Cs2Se (space group Pnma) | HSE06, with r²SCAN's spin-orbit correction | computed photodiode band gap 2.87 eV